Q: What does DFT (r2SCAN) give for kyanite (Al2SiO5)?
A: The energy release (−ΔE) for reaction with water ice is 0.26 eV per molecule and the mass of H₂O taken up from ice in the first step relative to the material's initial mass is 11.1 %.

Task: estimate the DFT (r2SCAN) result for Sr3Al2Si3O12 [Ia-3d] (remark: the crystal is unstable).
Answer: energy release (−ΔE) for reaction with water ice 1.78 eV per molecule

Q: What does DFT (r2SCAN) give for V2SiO5 [P-1] (remark: the crystal is unstable)?
A: The energy release (−ΔE) for reaction with water ice is 0.30 eV per molecule.

Q: What does DFT (r2SCAN) give for CaLaAlSiO6 [F-43m] (remark: the crystal is unstable)?
A: The energy release (−ΔE) for reaction with water ice is 2.08 eV per molecule.